Calculated properties

Sc2Zr2Fe2SiGe3 (Cm) by r2SCAN → mean nearest-neighbour (NN) distance of germanium for a coordination number of 3 2.504 Å, mean nearest-neighbour (NN) distance of silicon for a coordination number of 3 2.240 Å
FeZrScSiGe (Cm, no. 8) by r2SCAN → mean nearest-neighbour (NN) distance of germanium for a coordination number of 3 2.447 Å, mean nearest-neighbour (NN) distance of silicon for a coordination number of 3 2.388 Å
PbK2Ge2Se4 (C2/m, no. 12) by HSE06 → mean nearest-neighbour (NN) distance of germanium for a coordination number of 3 2.584 Å
Ba4SnGeBi4 (Cm, no. 8) by r2SCAN → mean nearest-neighbour (NN) distance of germanium for a coordination number of 3 2.859 Å, mean nearest-neighbour (NN) distance of tin for a coordination number of 3 2.975 Å